{"formula": "C18H12N2Te2", "sg": "C2", "xc": "rVV10", "ΔH_f [eV atom⁻¹]": 0.05}
{"formula": "SnAsO4", "sg": "I-4m2", "xc": "MACE-MPA-0 (machine-learned potential)", "ΔH_f [eV atom⁻¹]": -1.39}
{"formula": "CoPt4Fe3", "sg": "I4/mmm", "xc": "HSE06 hybrid DFT", "remark": "not the ground state; doubtful: the cells may be in different spin or electronic states, so their differences needn't come from the stated change", "ΔH_f [eV atom⁻¹]": -0.56}
{"formula": "Sr4In2Ag6Sn3Ge5", "sg": "Fmm2", "xc": "r2SCAN meta-GGA", "ΔH_f [eV atom⁻¹]": -0.35}
{"formula": "V7Mo2", "sg": "C2/m", "xc": "PET-OMat-S (machine-learned potential)", "ΔH_f [eV atom⁻¹]": -0.06}
{"formula": "Hf2Mn3Ni", "sg": "R-3m", "xc": "GAM", "remark": "doubtful: it includes the strain energy of another functional's geometry", "ΔH_f [eV atom⁻¹]": 0.03}
{"formula": "Cu5Ni3", "sg": "Cmmm", "xc": "MACE-MPA-0 (machine-learned potential)", "ΔH_f [eV atom⁻¹]": 0.02}
{"formula": "CoPt2Cu2Al", "sg": "Fmm2", "xc": "DFT (PBEsol)", "ΔH_f [eV atom⁻¹]": -0.03}